PBEsol+U predicts that cubic HgO4S (space group F-43m) has a static dielectric constant of 5.8.
PBE+D3(BJ) gives O1-NiO2 (space group P-3m1) (remark: doubtful) a static dielectric constant of 15.6.
GGA-PBEsol gives alpha-KHF2 (space group I4/mcm) (+0.75% uniaxial strain along [110]) a static dielectric constant of 6.1.
GGA-PBEsol predicts that hexagonal LiO (space group P-62m) has a static dielectric constant of 8.6.